compound, space group, case, theory, remark, result
HfMoN2, P-6m2, at 15 GPa, rev-vdW-DF2, -, electronic density of states near the Fermi level (within about 0.2 eV) 0.300 states/eV per atom; avg. Fermi velocity v_F 2.546 10⁵ m/s
BAlNP, P3m1, -, DFT-PBEsol, -, electronic density of states near the Fermi level (within about 0.2 eV) 0.264 states/eV per atom
NbCd, Pmma, +1% biaxial strain in the (001) plane, DFT-r2SCAN, -, electronic density of states near the Fermi level (within about 0.2 eV) 0.734 states/eV per atom; avg. Fermi velocity v_F 4.016 10⁵ m/s; E_strained − E_unstrained 2.530 meV atom⁻¹; average in-plane stress (tensile positive) 2.436 GPa
Ta2NbRu3, P4/mmm, -, DFT-PBEsol, -, electronic density of states near the Fermi level (within about 0.2 eV) 0.757 states/eV per atom
W3Ru, P2/m, +3.6% shear strain between [010] and [100], DFT-PBE, -, electronic density of states near the Fermi level (within about 0.2 eV) 0.877 states/eV per atom; avg. Fermi velocity v_F 4.377 10⁵ m/s; E_strained − E_unstrained 6.972 meV atom⁻¹; shear stress 4.047 GPa
FeSe, -, "atomically thin sheet, +2% uniaxial strain along a shortest lattice vector, other dimensions held", PW91, doubtful, electronic density of states near the Fermi level (within about 0.2 eV) 0.688 states/eV per atom
TaNbCN, P3m1, +2.4% biaxial strain in the (0001) plane, PW91, -, electronic density of states near the Fermi level (within about 0.2 eV) 0.648 states/eV per atom
CrGe2S3, Immm, "+2.4% uniaxial strain along [001], other dimensions held", DFT (LDA), -, electronic density of states near the Fermi level (within about 0.2 eV) 0.266 states/eV per atom; electron spin polarization in an energy window around E_F 99.31 %; maximum local spin moment 3.930 Bohr magnetons
hcp Zn, P63/mmc, +2.25% biaxial strain in the (11-20) plane, vdW-DF, -, electronic density of states near the Fermi level (within about 0.2 eV) 0.231 states/eV per atom; avg. Fermi velocity v_F 12.88 10⁵ m/s; average in-plane stress (tensile positive) 3.963 GPa
PtTe, R-3m, -2.4% biaxial strain in the (10-10) plane, DFT (LDA), -, electronic density of states near the Fermi level (within about 0.2 eV) 0.470 states/eV per atom; avg. Fermi velocity v_F 8.172 10⁵ m/s
MgBi, P-6m2, -2% biaxial strain in the (0001) plane, DFT (LDA), -, electronic density of states near the Fermi level (within about 0.2 eV) 0.502 states/eV per atom; avg. Fermi velocity v_F 10.77 10⁵ m/s; average in-plane stress (tensile positive) -0.947 GPa
OsBC, P-6m2, on the lattice of MnBC, DFT (LDA), -, electronic density of states near the Fermi level (within about 0.2 eV) 0.811 states/eV per atom; avg. Fermi velocity v_F 4.357 10⁵ m/s
SrVBi2, I4/mmm, -0.5% biaxial strain in the (001) plane, DFT-PBEsol, -, electronic density of states near the Fermi level (within about 0.2 eV) 0.598 states/eV per atom; electron spin polarization in an energy window around E_F 39.52 %; maximum local spin moment 2.488 Bohr magnetons; E_strained − E_unstrained 0.451 meV atom⁻¹; average in-plane stress (tensile positive) -0.344 GPa
Li3AgAuF5, Imm2, -, vdW-DF2, doubtful, electronic density of states near the Fermi level (within about 0.2 eV) 0.109 states/eV per atom
HfTaSe2Te2, -, atomically thin sheet, DFT-PBE, -, electronic density of states near the Fermi level (within about 0.2 eV) 0.464 states/eV per atom
TaNb3, Fm-3m, on the lattice of TaW3, DFT-PBE, -, electronic density of states near the Fermi level (within about 0.2 eV) 1.272 states/eV per atom; avg. Fermi velocity v_F 5.787 10⁵ m/s
LaNi2Sn2, I4/mmm, at 2 GPa, DFT-r2SCAN, -, electronic density of states near the Fermi level (within about 0.2 eV) 0.746 states/eV per atom
VNbSe4, -, "atomically thin sheet, on the lattice of VNbS4", DFT-PBE, -, electronic density of states near the Fermi level (within about 0.2 eV) 1.041 states/eV per atom
ZrTiS4, I-4m2, -, DFT-r2SCAN, doubtful, electronic density of states near the Fermi level (within about 0.2 eV) 0.052 states/eV per atom
AgNiCu2Al4, Pmmm, -, DFT-PBE, -, electronic density of states near the Fermi level (within about 0.2 eV) 0.237 states/eV per atom
MnP-type NiSi, Pnma, -2.4% biaxial strain in the (010) plane, DFT-PBEsol, -, electronic density of states near the Fermi level (within about 0.2 eV) 0.239 states/eV per atom; average in-plane stress (tensile positive) -4.042 GPa
TiNbRu2, Pmma, "+2% biaxial strain in the (001) plane, other dimensions held", DFT-PBE, -, electronic density of states near the Fermi level (within about 0.2 eV) 0.729 states/eV per atom; E_strained − E_unstrained 17.37 meV atom⁻¹; average in-plane stress (tensile positive) 9.300 GPa
HfWN, Cm, -, DFT-PBEsol, -, electronic density of states near the Fermi level (within about 0.2 eV) 0.318 states/eV per atom
Hf2Ti7, Amm2, +2% uniaxial strain along [100], AM05, -, electronic density of states near the Fermi level (within about 0.2 eV) 0.962 states/eV per atom; E_strained − E_unstrained 4.731 meV atom⁻¹; tension-positive uniaxial stress 4.351 GPa
Ce2TeS, P4/mmm, -, RPBE+D3, doubtful, electronic density of states near the Fermi level (within about 0.2 eV) 3.335 states/eV per atom; electron spin polarization in an energy window around E_F 69.07 %
RuNiCu2Al4, Pmmm, -, DFT-PBEsol, -, electronic density of states near the Fermi level (within about 0.2 eV) 0.350 states/eV per atom
NiAg, P63/mmc, -, DFT-PBEsol, doubtful, electronic density of states near the Fermi level (within about 0.2 eV) 1.010 states/eV per atom; electron spin polarization in an energy window around E_F -41.74 %
SnCdS2, P4mm, at 1 GPa, rev-vdW-DF2, doubtful, electronic density of states near the Fermi level (within about 0.2 eV) 0.186 states/eV per atom
In2NSb, Cm, "-3.6% uniaxial strain along [100], other dimensions held", DFT-PBE, -, electronic density of states near the Fermi level (within about 0.2 eV) 0.154 states/eV per atom; E_strained − E_unstrained 10.96 meV atom⁻¹; tension-positive uniaxial stress -3.986 GPa
HfWN2, P-6m2, -2.4% biaxial strain in the (0001) plane, PW91, -, electronic density of states near the Fermi level (within about 0.2 eV) 0.197 states/eV per atom; avg. Fermi velocity v_F 3.134 10⁵ m/s
MoHfS4, -, "atomically thin sheet, on the lattice of MoReS4", DFT (LDA), -, electronic density of states near the Fermi level (within about 0.2 eV) 0.474 states/eV per atom
fcc CrH2, -, -, DFT-r2SCAN, not the ground state, electronic density of states near the Fermi level (within about 0.2 eV) 0.286 states/eV per atom; avg. Fermi velocity v_F 4.607 10⁵ m/s; electron spin polarization in an energy window around E_F 24.19 %; maximum local spin moment 3.259 Bohr magnetons